Computed values

When an O atom (bonded to 1 In, 1 Ga and 1 Zn; 3.05 Å from the defect) at interstitial H (charge -1; as H on metal; nearest metals Zn at 1.6 Å, Zn at 1.7 Å, Ga at 2.5 Å, Ga at 2.8 Å and In at 3.5 Å) in amorphous form of InGaZnO$_4$ is calculated with r²SCAN (remark: not checked against measurements; a learned potential made the glass; usually not the lowest form at this charge; includes a lasting rearrangement of the glass; without the cell's charged background, about 0.2 eV higher per unit of positive charge; with the core hole its sign may differ), the initial-state O 1s binding-energy shift (relative to its element's mean in the defect-free film) is -0.63 eV and the initial-state O 1s binding-energy shift (relative to the same atom without the defect) is -0.35 eV.